Calculated properties

A surface Si atom (bonded to 3 Si, and to C of the adsorbate; 0.2 Å above the adsorbate-free surface's top heavy atom) beside intact adsorbed aniline on clean Si(111)-(2×2) adatom–rest-atom surface (at a coverage of 0.65/nm²) was studied in r²SCAN+rVV10 (remark: the real surface's full reconstruction is left out), where its Si-Si bond length (min) equals 2.43 Å, its upper end of the Si–Si bond-length range equals 2.59 Å and its interatomic distance of the Si-C bond (substrate to adsorbate) equals 2.01 Å.